* Sn2RuNiEr2SiTe (space group #129): r2SCAN meta-GGA density 8.72 g/cm^3, density of states at the Fermi level 0.37 per eV per atom
* VGd2O2Se2 (space group #166): r2SCAN meta-GGA density 7.22 g/cm^3, signed distance to the hull of all other phases (positive above) 17 meV atom⁻¹, cohesive energy 6.02 eV/atom
* Hf6Pb3C4 (space group P63/mmc): r2SCAN meta-GGA density 12.57 g/cm^3, signed distance to the hull of all other phases (positive above) 34 meV atom⁻¹, cohesive energy 6.70 eV/atom, density of states at the Fermi level 0.43 per eV per atom
* PdCu2GeO4 (space group #12): r2SCAN meta-GGA density 6.28 g/cm^3, signed distance to the hull of all other phases (positive above) 114 meV atom⁻¹, cohesive energy 4.32 eV/atom
* Bi31GdO16Se32 (space group #99): r²SCAN+rVV10 density 8.20 g/cm^3, signed distance to the hull of all other phases (positive above) 34 meV atom⁻¹, cohesive energy 3.51 eV/atom
* PdNi2Ge2 (space group #129): r2SCAN meta-GGA density 8.25 g/cm^3, signed distance to the hull of all other phases (positive above) 177 meV atom⁻¹, cohesive energy 4.42 eV/atom, density of states at the Fermi level 0.26 per eV per atom
* AlAuCu3 (space group #198): r2SCAN meta-GGA density 10.02 g/cm^3, signed distance to the hull of all other phases (positive above) 61 meV atom⁻¹, cohesive energy 3.87 eV/atom, density of states at the Fermi level 0.25 per eV per atom
* WRbO3 (space group #221): DFT (PBEsol) density 8.52 g/cm^3, signed distance to the hull of all other phases (positive above) 33 meV atom⁻¹, density of states at the Fermi level 0.20 per eV per atom
* RhSc3S6 (space group #15): r²SCAN+rVV10 density 3.59 g/cm^3, signed distance to the hull of all other phases (positive above) 46 meV atom⁻¹, cohesive energy 5.47 eV/atom
* Al2Zn4Ag5Cu (space group #25): DFT (PBEsol) density 8.47 g/cm^3, signed distance to the hull of all other phases (positive above) 41 meV atom⁻¹, density of states at the Fermi level 0.26 per eV per atom
* CrNbO4 (chromium orthoniobate) (space group #109): r²SCAN+U density 5.30 g/cm^3, signed distance to the hull of all other phases (positive above) 8 meV atom⁻¹
* VAg3S4 (space group #215): r²SCAN+rVV10 density 4.77 g/cm^3, signed distance to the hull of all other phases (positive above) 32 meV atom⁻¹, cohesive energy 3.78 eV/atom
* HfNiY2O6 (space group #14): r²SCAN+U density 7.06 g/cm^3, signed distance to the hull of all other phases (positive above) 49 meV atom⁻¹
* Be2Ac2O5 (space group #15): r2SCAN meta-GGA density 8.29 g/cm^3, signed distance to the hull of all other phases (positive above) -3 meV atom⁻¹, cohesive energy 6.52 eV/atom
* GdLa17O24Cl6 (space group #1): r2SCAN meta-GGA density 5.16 g/cm^3, signed distance to the hull of all other phases (positive above) 52 meV atom⁻¹, cohesive energy 6.63 eV/atom
* InCd2AgS4 (space group #31): r²SCAN+rVV10 density 4.84 g/cm^3, cohesive energy 3.27 eV/atom
* ZnP2I (space group P21/c): r2SCAN meta-GGA density 4.07 g/cm^3, signed distance to the hull of all other phases (positive above) 44 meV atom⁻¹, cohesive energy 2.72 eV/atom
* LaBiO (space group P4/nmm): r²SCAN+rVV10 density 8.25 g/cm^3, cohesive energy 5.65 eV/atom, density of states at the Fermi level 0.153 per eV per atom
* orthorhombic caustic soda: r²SCAN+rVV10 density 2.17 g/cm^3, signed distance to the hull of all other phases (positive above) 12 meV atom⁻¹, cohesive energy 3.56 eV/atom; vs experiment: density = 2.03 g/cm³, cohesive energy = 999.75 kJ/mol, or 3.4539 eV per atom (298 K)
* Ti6N5 (space group #12): DFT (PBEsol) density 5.33 g/cm^3, signed distance to the hull of all other phases (positive above) -37 meV atom⁻¹, density of states at the Fermi level 0.44 per eV per atom
* Li15CrO8 (space group Cm): r2SCAN meta-GGA density 2.44 g/cm^3, signed distance to the hull of all other phases (positive above) 224 meV atom⁻¹, cohesive energy 3.81 eV/atom
* NbTa2B6 (space group #166): r2SCAN meta-GGA density 10.01 g/cm^3, signed distance to the hull of all other phases (positive above) 25 meV atom⁻¹, cohesive energy 7.34 eV/atom, density of states at the Fermi level 0.21 per eV per atom
* Y4Pb3F18 (space group #217): r2SCAN meta-GGA density 6.61 g/cm^3, cohesive energy 5.35 eV/atom
* PtNiBa2O6 (space group #157), spin-unpolarized: r²SCAN+U density 7.19 g/cm^3